Calculations on the vapor-phase ligand metathesis of RhCl(PF3)2 with AlI3 giving RhI(PF3)2 and AlClI2 with ωB97M-V//ωB97X-D3(BJ) (remark: not checked against measurements) yield an enthalpy of reaction at 298 K of -44.2 kJ mol⁻¹, a Gibbs free energy change for the reaction at 100 °C and 1 bar of -46.4 kJ mol⁻¹, a Gibbs free energy change for the reaction at 200 °C and 1 bar of -47.1 kJ mol⁻¹, a Gibbs free energy change for the reaction at 300 °C and 1 bar of -47.9 kJ mol⁻¹ and a Gibbs free energy change for the reaction at 400 °C and 1 bar of -48.7 kJ mol⁻¹.
With r2SCAN on r2SCAN+rVV10 geometries, we obtain for a surface Al atom (bonded to 6 Ru and 3 Al, and to F and C of the adsorbate; 0.1 Å above the adsorbate-free surface's top heavy atom) beside reacted CF (split into C (on Al and Ru) and F (on Al and Ru)) on bare RuAl(110) (coverage 1.00 per nm²) (remark: other products may be lower) a ground-state Bader charge of Al of 2.10 e and a Bader atomic charge q(Al) in the core-hole final state, hole charge counted of 1.04 e.
Calculations on an O atom (in H2O4Ru; bonded to Ru, and to 2 Si of the surface; one of 2 alike) of reacted RuO4 (split into Ru (on Si), 2 × OH (with H from the slab, on Si) and 2 × O (on Si)) on Si(111), with one H on each top Si atom (coverage 0.87 per nm²) with r2SCAN+rVV10 (remark: other products may be lower) yield a d_O-Ru of 2.19 Å, a shortest adsorbate–surface O–Si distance of 1.68 Å, a length of the longest bond from oxygen to surface silicon of 1.69 Å and a height relative to the topmost heavy atom of the surface before adsorption of 0.4 Å.
With transition-state theory on optB88-vdW//r2SCAN+rVV10, we obtain for the reaction O-H* + Ta(NtBu)(NMe2)3 → O-Ta(NHtBu)(NMe2)3* (Ta(NtBu)(NMe2)3 = (tert-butylimido)tris(dimethylamido)tantalum) on methyl-terminated amorphous SiO<sub>2</sub> with residual OH (2.8 Si-CH<sub>3</sub> and 1.4 OH per nm²), a model of SiOCH (surface cell area 1.45 nm², p = 10 Pa) (remark: r2SCAN+rVV10 missed its lab check on sticking probabilities; one patch of a glass that a learned potential made; the product can fall back, so it assumes a further step that takes 1 s; the slab may have a lower form; with estimated vibrations) a log10 of the net turnover frequency in s⁻¹ at 150 °C, neglecting competing reactions of 4.1, a log10 of the net turnover frequency in s⁻¹ at 250 °C, neglecting competing reactions of 2.2, a log10 of the net turnover frequency in s⁻¹ at 350 °C, neglecting competing reactions of -1.1 and a log10 of the net turnover frequency in s⁻¹ at 450 °C, neglecting competing reactions of -3.4.